low-density amorphous InGaZnO4 (5.53 g/cm³), O atom (bonded to 2 Ga and 1 Zn; to 3 Ga and 1 Zn without the defect; 2.10 Å from the defect) at an O vacancy (charge 0; the missing O was bonded to 1 In, 1 Ga and 2 Zn; nearest metals In at 1.9 Å, Zn at 2.0 Å, Zn at 2.2 Å, Ga at 2.3 Å and Zn at 3.6 Å) by LAK on r²SCAN geometries (remark: such values missed their lab check; a learned potential made the glass) → ¹⁷O C_Q 3.60 MHz